Calculated properties

r2SCAN+rVV10 gives polar Pca2₁ HfO2 with cation-site fractions of 6.25% La and 6.25% Nb (on a (001) polar-phase template at -2% epitaxial strain, in its own energetically favored orientation, one Hf28La2Nb2O64 quasirandom configuration) (remark: not checked against measurements) an energy relative to the polar orthorhombic Pca2_1 film of -22.7 meV per formula unit.
DD-RSH-CAM predicts that K on In's site in In3AlAs4 [P-43m] (an ordered alloy) (remark: a further charge may be stable) has a most positive thermodynamically stable charge state of 0.00 e and a lower end of the stable charge-state range of -2 e.
RPBE + harmonic transition-state theory on rescaled r2SCAN geometries and vibrations gives N_i diffusion in Re [P63/mmc] (in the (001) plane, where transport is slowest) (remark: the same calculation in r2SCAN missed its lab check on diffusivities) a log₁₀ D (D in m²/s) at 100 °C of -30.3, a log₁₀ D (D in m²/s) at 400 °C of -19.3, a log₁₀ D (D in m²/s) at 800 °C of -14.1, a diffusion E_a (local Arrhenius slope, 400 °C) of 1.84 eV and a common logarithm of the diffusion frequency factor D₀ in m²/s at 400 °C of -5.5.
r2SCAN molecular dynamics predicts that the recoil ejection of OH from the surface of rearranged form of amorphous HfO2 with F, then modified (added HF: 3.3 per nm²) (kick along the outward normal to the group OH as a whole, which has 3 O-Hf bonds to the surface and whose O lies 3.07 Å below the highest atom, 1.19 nm² cell at 0 K, one trajectory after a recoil of 8.114 eV) (remark: a learned potential made the glass) has a largest substrate-atom displacement u_max at the instant the emitted OH gets clear of 0.21 angstrom.
DFT (r2SCAN) gives NiSi [Pnma] (MnP-type structure, axes b < a < c, in hydrostatic tension) a lowest phonon frequency on a small supercell's q-grid at mean linear strain ε = 6% (zone-centre acoustic modes omitted, negative for an unstable mode) of 2.70 THz.
B3LYP-D4/C-PCM predicts that the second transition state in the aqueous cleavage of the Si-O bond of Si(CH3)2(OH)-OSiH3 (a cluster model of a low-k organosilicate) by HO2⁻ (keeping its O-O bond) (3 further explicit waters, etchant at 1 mol/L, associative path; at this point: Si-O breaks) has a distance between the central Si and the leaving O of 2.339 angstrom and an absolute value of the imaginary frequency of 124 1/cm.
DFT (r2SCAN) predicts that a Ga dangling bond (backed by two As and one O) with added OH near the interface of Al2O3 on Ga-terminated GaAs(001) (0.7 Å beneath interface 1 in GaAs, upper cation-terminated (001) GaAs–Al2O3 interface) (remark: one site in one model; the passivant also bonds to other atoms; its depth differs with its charge; this method missed its lab check) has a relaxed O-H bond length, charge 0 of 0.971 angstrom, a harmonic O-H bond-stretching frequency, q = 0 of 3612 1/cm, an anharmonically corrected O-H stretching frequency, q = 0 of 3390 1/cm, a harmonic vibrational frequency of the O-D stretch, charge 0 of 2630 1/cm and an O-D local vibrational mode (LVM) frequency with anharmonic correction, charge state 0 of 2512 1/cm.
DFT (r2SCAN) predicts that an O atom (bonded to 4 In; 3.44 Å from the defect) at an O vacancy holding two H (charge 0; as two H on metals; the missing O was bonded to 3 In; nearest metals In at 2.2 Å, In at 2.3 Å, In at 2.4 Å, In at 3.2 Å and In at 3.2 Å) in amorphous In2O3 (remark: not checked against measurements; a learned potential made the glass; with the core hole its sign may differ) has an O 1s binding energy shift in the initial-state approximation, relative to the O mean in the pristine film of -0.10 eV and a ΔE_B(O 1s, initial state) with respect to the same site in the defect-free cell of 0.14 eV.
HSE06-D3(BJ)//r2SCAN+rVV10 gives the reaction Ta-N-H* + TiCl4 → Ta-N-TiCl3* + HCl (next cycle's ligand exchange; following N-H* + TaCl5 → N-TaCl4* + HCl and then N-TaCl4* + NH3 → N-TaCl3(NH2)* + HCl and then N-TaCl3(NH2)* + NH3 → N-TaCl2(NH2)2* + HCl and then N-TaCl2(NH2)2* + NH3 → N-TaCl(NH2)3* + HCl and then N-TaCl(NH2)3* + NH3 → N-Ta(NH2)4* + HCl; the grafted Ta is bonded to one NH of the surface) on β-Si3N4(0001) with 6.0 NH2 and 6.0 NH per nm² (1.50 nm² cell) (remark: r2SCAN+rVV10 missed its lab check on barriers; a higher saddle may lie on the way; the saddle covers only a later part of the step; the saddle covers only part of the step) a transition-state energy relative to the adsorbed products of 0.06 eV.
r2SCAN on HSE06 geometries gives gallium-site molybdenum in beta-Ga2O3 [C2/m] (charge +1, spin 1, on the Ga site with 6 O at a mean 2.00 Å, about C1 symmetry, nucleus: Ga with 4 O at 1.83 to 1.85 Å, 3.38 Å from the atom with the most spin) an e²qQ/h for ⁶⁹Ga of 14.9 MHz and a Voronoi spin population of the atom of 0.007 electrons.
hybrid DFT (HSE06) gives cobalt in an interstitial position in diamond cubic Si (charge 0, spin 1/2, about D3d symmetry, nucleus: Si with 4 Si at 2.33 to 2.36 Å, 4.49 Å from the atom with the most spin, mean of 6 alike) (remark: not HSE06's ground state; the isotropic part lacks core polarization) a ²⁹Si HFC A_xx (principal value of smallest magnitude) of -1.69 MHz, a ²⁹Si hyperfine parameter A_2 (principal values ordered by magnitude) of -1.87 MHz and a ²⁹Si A-tensor eigenvalue of greatest magnitude of -3.11 MHz.
PBEsol on rescaled r2SCAN geometries gives a suspended (100)-oriented film, 1.23 nm in thickness, of Ni2Si [Pnma] (30 atomic layers, symmetric Ni termination, as-cut d_12 = 0.63 Å to the subsurface Ni layer, T = 300 K, I ∥ [001]) (remark: not checked against measurements) a ballistic conductance per unit width at E − E_F = -0.2 eV of 5.81 G₀/nm, a ballistic conductance per unit width at E − E_F = -0.1 eV of 5.93 G₀/nm, a ballistic conductance per unit width at E − E_F = +0.1 eV of 4.42 G₀/nm and a ballistic conductance per unit width at E − E_F = +0.2 eV of 4.88 G₀/nm.